Calculated properties

Formula	Space group	Case	Functional	net spin magnetization integrated over the cell [μB]	Maximum local spin moment [μB]
aluminum tetraoxycarbide (Al4CO4)	Cmc2_1	Cl incorporated on the C sublattice, 1 out of 4	r2SCAN+D3(BJ)	1	0.054